First-principles data

Task: estimate the hybrid DFT (HSE06) result for Ag2SiAs2 (space group I-42d, #122).
Answer: electron band mass 0.21 m0

Task: estimate the r2SCAN+D3(BJ) result for a nanosheet of HfZrTaS6 (space group P312, #149) (N = 2 layers).
Answer: electronic DOS in a window of about ±0.2 eV centered on the Fermi energy 0.408 states/eV per atom